Calculations on ordered PtSe0.25S0.75 in #121 with r2SCAN meta-GGA yield a G-modulus of 32 GPa and a Young modulus of 90 GPa. With DFT (PBEsol), we obtain for Ti4Sc7N12 in #2 a G-modulus of 157 GPa and a Young modulus of 378 GPa.